compound  functional  remark  E_m(Al_Cu–V_Cu) along [1-10] [eV]  E_m(Al_Cu–V_Cu) along [11-4] [eV]  migration energy of the Al interstitial or interstitialcy along [1-10] [eV]  migration energy of the Al interstitial or interstitialcy along [11-4] [eV]
Al migration along the Σ9 (221)[1-10] symmetrical tilt grain boundary in fcc Cu  RPBE  the same calculation in r2SCAN missed its lab check  0.39  0.39  0.35  0.48